DFT results

With r2SCAN+rVV10, we obtain for Sr2Se3 (P-1) a ρ of 4.61 g/cm^3, an energy relative to competing phases of 112 meV per atom and an E$_{coh}$ per atom of 4.20 eV atom⁻¹.

Calculations on YCo$_2$Si$_2$ (I4/mmm, no. 139) with r2SCAN yield a ρ of 6.05 g/cm^3, an energy relative to competing phases of -96 meV per atom, an E$_{coh}$ per atom of 5.34 eV atom⁻¹ and an electronic DOS g(E$_F$) of 0.42 per eV per atom.